DFT results

r2SCAN+rVV10//rev-vdW-DF2 run on surface step CH3CH* + O* → CH2CH* + OH* on the (100) face of iridium (remark: the same calculation in rev-vdW-DF2 missed its lab check) finished: E_TS − E_IS, with the reactants adsorbed separately as the initial state = 0.91 eV